Simulation summary

At the r²SCAN + SOC level, Ba2KPaS5 (space group Immm) shows a valence spin splitting of 0.00 meV, a valence spin splitting coefficient α of 0.00 eV Å, a conduction spin splitting of 0.00 meV and a conduction spin splitting coefficient α of 0.00 eV Å.

At the r2SCAN level, Ir3Rh3W2 (space group Amm2) shows a states at Fermi level with spin-orbit coupling of 0.63 per eV per atom and a cohesive energy with spin-orbit coupling of 6.60 eV/atom.

According to r²SCAN+U, AuNiO4Rb2 (space group Cm) has an energy of formation of -1.1 eV/atom.

According to r²SCAN+rVV10, Ge2I6Pb (space group R-3m) has an electrons per atom (filled shells, Pb 6s) of 2.0, a band centre from the valence band top (filled shells, Pb 6s) of -7.08 eV, an electrons per atom (filled shells, Pb 6p) of 1.6, an electrons per atom (filled shells, Ge 4s) of 2.0, a band centre from the valence band top (filled shells, Ge 4s) of -6.47 eV and an electrons per atom (filled shells, Ge 4p) of 1.9.

At the r²SCAN+U level, Ba2CoLa2O12W2 (space group R-3m) shows an electron mass (in the ab plane) of 1.4 m_e and an electron mass (along c) of 28 m_e.

At the r2SCAN level, CaLa2Zn (space group P4/mmm) shows a field gradient Vzz (Ca) of 0.16 ×10²¹ V/m², a field gradient's asymmetry (Ca) of 0.00, a quadrupole coupling size (Ca) of 0.163 MHz, a highest NQR line (Ca) of 0.035 MHz, a field gradient Vzz (La) of 6.60 ×10²¹ V/m² and a field gradient's asymmetry (La) of 0.00.

At the r²SCAN+rVV10 level, Cs2PaCl2F4 (space group C2/m) shows a calculated least direct gap of 1.42 eV and a calculated band gap with spin-orbit coupling of 1.17 eV.

According to r2SCAN, ScZr2 (space group Cmcm) has a resistivity times mean free path along worst axis of 26.8 ×10⁻¹⁶ Ω m².

At the r²SCAN+rVV10 level, C7H7NO4 (space group Pna21) shows a mean Bader basin volume (C) of 9.4 Å³, a mean Bader basin volume (H) of 5.7 Å³, a mean Bader basin volume (O) of 15.3 Å³ and a mean Bader basin volume (N) of 7.4 Å³.

According to r2SCAN, Al3Sc2Zn4 (space group Cmce) has an absorption of a small sphere in water (400 to 700 nm) of 14 μm²/μm³ and an absorption of a small sphere in water (700 to 1350 nm) of 4.7 μm²/μm³.

According to HSE06, FeGaO6Pt (space group P-31c) has a calculated band gap of 0.6 eV.

According to r²SCAN shifted to the HSE06 gap, BaO4Rb2Zn2 (space group C2/m) has a refractive index at 589 nm (at 14° from a) of 1.80, a refractive index at 589 nm (along b) of 1.84 and a refractive index at 589 nm (at 56° from c) of 1.88.

According to r2SCAN, Mo3Al2C (space group P4132) has a states at the Fermi level of 0.61 per eV per atom.

At the r2SCAN level, Cu2Y3Zn (space group P-3m1) shows an absorption of a small sphere in water (400 to 700 nm) of 24 μm²/μm³ and an absorption of a small sphere in water (700 to 1350 nm) of 8.6 μm²/μm³.

According to r²SCAN+U, ClCrMoO4 (space group C2/m) has an energy of formation of -1.9 eV/atom.

According to r2SCAN, KVO2F2 (space group P21/m) has an electron mass (along b) of 0.83 m_e.

According to r²SCAN+rVV10 shifted to the HSE06 gap, KCmCl4 (space group P-1) has an onset of direct absorption at 1 per μm of 6.06 eV, a calculated onset above band gap of 0.12 eV, an onset of direct absorption at 10 per μm of 6.21 eV, a direct absorption at 589 nm of 0.00 per μm and an efficiency of an ideal solar cell 0.5 μm thick by direct absorption of 0.0 %.

According to r2SCAN, SnMo6S8 (space group R-3) has a resistivity times mean free path along worst axis of 36.9 ×10⁻¹⁶ Ω m².

According to r²SCAN+rVV10, SrTe4Zr (space group Cmcm) has a quadrupole coupling size (Zr) of 17.2 MHz and a highest NQR line (Zr) of 5.15 MHz.

At the r²SCAN+rVV10 level, CaNSbSr2 (space group P4/mmm) shows a field gradient Vzz (Sr) of -18.8 ×10²¹ V/m², a field gradient's asymmetry (Sr) of 0.04, a quadrupole coupling size (Sr) of 139 MHz, a highest NQR line (Sr) of 23.1 MHz, a field gradient Vzz (Ca) of -10.7 ×10²¹ V/m² and a field gradient's asymmetry (Ca) of 0.00.

According to r2SCAN, MnCo5 (space group Cmmm) has a states at the Fermi level of 0.77 per eV per atom.

According to r2SCAN, Zr2Ni4GaAl (space group P-3m1) has an elastic constant (C11) of 266 GPa, an elastic constant (C12) of 124 GPa, an elastic constant (C13) of 109 GPa, an elastic constant (C33) of 250 GPa, an elastic constant (C44) of 59.9 GPa and an elastic constant (C14) of 4.4 GPa.

At the r²SCAN+rVV10 level, Cu6NbTaTe8 (space group P-4m2) shows a mean Bader charge (Cu) of 0.13 e, a mean Bader charge (Ta) of 1.38 e, a mean Bader charge (Nb) of 1.28 e and a mean Bader charge (Te) of -0.43 e.

According to r2SCAN, CrNa3S6V2 (space group C2/m) has a site moments (Cr) of 2.83 μB and a site moments (V) of 1.77 μB.